{"formula": "amorphous InGaZnO4 of low density (5.53 g/cm³)", "case": "O atom (bonded to 3 In; 3.24 Å from the defect) at an O vacancy holding one H (charge -1; as H on metal; the missing O was bonded to 1 In and 2 Zn; nearest metals Zn at 1.2 Å, In at 1.9 Å, Zn at 2.1 Å, Ga at 3.1 Å and Zn at 3.7 Å)", "xc": "HSE06 on r2SCAN geometries", "remark": "such values missed their lab check; a learned potential made the glass; metals trap two of the electrons, and in HSE06 such forms are almost never as stable as charge +1; includes a lasting rearrangement of the glass", "¹⁷O NMR quadrupolar coupling parameter C_Q [MHz]": 2.78}